Computed values

IrLaPd (Imma, No. 74)
functional: PET-MAD-S 1.6 (machine-learned potential)
heat of formation: -0.73 eV per atom

LaO2 (C2/m)
functional: RPA@r2SCAN
heat of formation: -3.09 eV per atom

Ag₂Ga₃Sr (P6/mmm, No. 191)
functional: DFT-PBEsol
heat of formation: -0.31 eV per atom

Au₂Ba₂LuTe₆Y (C2/m, No. 12)
functional: DFT (LDA)
remark: doubtful: it includes the strain energy of another functional's geometry
heat of formation: -1.23 eV per atom

AlInLiSc (Pmmm, No. 47)
functional: DFT-PBEsol
heat of formation: -0.37 eV per atom

Ga₂LaPt (Cmmm, No. 65)
functional: rMS-RPBEl
heat of formation: -0.93 eV per atom

Au₂Br₅K₃ (I4/mmm, No. 139)
functional: DFT-r2SCAN
heat of formation: -1.13 eV per atom

LaPdPb (P-6m2)
functional: DFT-PBEsol
heat of formation: -0.73 eV per atom